Sb4Se3Te3(010) surface [#12], 8.3-Å-thick slab
functional: PBE
mean NN distance: 2.691 Å
z_max − z_min of the slab's atomic positions: 8.887 Å
shortest interatomic distance: 2.577 Å

chalcostibite copper antimony disulphide(100) surface, 6.0-Å-thick slab
functional: r²SCAN
mean NN distance: 2.361 Å
z_max − z_min of the slab's atomic positions: 4.477 Å
shortest interatomic distance: 2.191 Å

Ga2PSb(100) surface [#31], 4.1-Å-thick slab
functional: PBE
mean NN distance: 2.399 Å
z_max − z_min of the slab's atomic positions: 2.961 Å
shortest interatomic distance: 2.314 Å

β-platinum diiodide(010) surface [#14], 8.5-Å-thick slab
functional: PBEsol
mean NN distance: 2.587 Å
z_max − z_min of the slab's atomic positions: 5.816 Å
shortest interatomic distance: 2.546 Å

titanium tantalum cobalt silicide TiTaCo2Si2 [#31], (100)-oriented surface, 5.5-Å-thick slab
functional: PBEsol
mean NN distance: 2.353 Å
z_max − z_min of the slab's atomic positions: 3.968 Å
shortest interatomic distance: 2.255 Å

hexagonal tripotassium antimonide(0001) surface, 5.3-Å-thick slab
functional: PBEsol
mean NN distance: 3.530 Å
z_max − z_min of the slab's atomic positions: 3.583 Å
shortest interatomic distance: 3.476 Å

rock-salt gadolinium mononitride(001) surface, 14.8-Å-thick slab
functional: PBEsol
mean NN distance: 2.378 Å
z_max − z_min of the slab's atomic positions: 12.20 Å
shortest interatomic distance: 2.332 Å

α-tungsten silicide(110) surface, 13.6-Å-thick slab
functional: PBEsol
mean NN distance: 2.542 Å
z_max − z_min of the slab's atomic positions: 11.41 Å
shortest interatomic distance: 2.492 Å